Calculated properties

the aqueous cleavage of the Si-O bond of Si(OSiH3)2(OH)-OH (a cluster model of SiO2) by HF with H3O⁺ (3 further explicit waters, etchant at 1 mol/L, its parts already together, associative path) was studied in ωB97M-V/C-PCM//B3LYP-D4 (remark: this method missed its lab check), where its Gibbs energy of the fifth transition state relative to the separated reactants (Si-O breaks, 25 °C) equals 28.4 kJ/mol and its Gibbs energy of the product complex relative to the separated reactants (25 °C) equals -3.2 kJ/mol.